Computed values

## Li3AgLu4Se8 (P-3m1)
PET-OMAD-S (machine-learned potential) results
shear modulus (Hill average): 26.18 GPa
Young's modulus (Hill average): 67.22 GPa
elastic constant C11: 91.85 GPa
elastic constant C12: 37.76 GPa
elastic constant C13: 27.96 GPa
elastic constant C33: 95.00 GPa

## Cd2HgZnTe4 (Cm)
Stillinger-Weber (force field) results
shear modulus (Hill average): 18.64 GPa
Young's modulus (Hill average): 49.15 GPa
Poisson's ratio (Hill average): 0.318
longitudinal speed of sound in a polycrystal: 3.304 km/s
transverse speed of sound in a polycrystal: 1.705 km/s
elastic Debye temperature: 178.3 K